First-principles data

We ran DFT (PBE) on a free-standing 2D crystal of B<sub>3</sub>N<sub>2</sub>P (remark: doubtful: the cell and its end members may not have kept one structure) and found that its enthalpy of mixing from the two-dimensional end members BN and BP of the same structure type is 266.7 meV/atom.